Simulation summary

At the r²SCAN level, Y$_8$Ge$_3$PS$_4$ [R-3m] shows a L* value of 65, a CIE 1976 a* coordinate of 2, a b* (CIELAB color) of 3 and a chroma C* of 3.
According to r2SCAN+rVV10, La6AsP2S3 [C2/m] has a L* value of 54, a CIE 1976 a* coordinate of -10, a b* (CIELAB color) of -10 and a chroma C* of 14.
According to r²SCAN, Ag$_4$Zn$_3$ [P6/mmm] has a L* value of 88, a CIE 1976 a* coordinate of 1, a b* (CIELAB color) of 1 and a chroma C* of 1.
At the r²SCAN level, Nd$_2$MoC$_2$ [P4$_2$/mnm] shows a L* value of 72, a CIE 1976 a* coordinate of 2, a b* (CIELAB color) of 2 and a chroma C* of 3.
At the r²SCAN level, Hf$_3$ZnAl$_3$ [C2/m] shows a L* value of 76, a CIE 1976 a* coordinate of 0.00, a b* (CIELAB color) of 3 and a chroma C* of 3.
At the r²SCAN level, Cu3Ag [C2/m] shows a L* value of 86, a CIE 1976 a* coordinate of 3, a b* (CIELAB color) of 9 and a chroma C* of 9.
At the r²SCAN level, Ta5Ir4Au [P4/mmm] shows a L* value of 75, a CIE 1976 a* coordinate of -4, a b* (CIELAB color) of -5 and a chroma C* of 6.
According to r²SCAN, YMg14Cu [P-6m2] has a L* value of 92, a CIE 1976 a* coordinate of 0.00, a b* (CIELAB color) of 2 and a chroma C* of 2.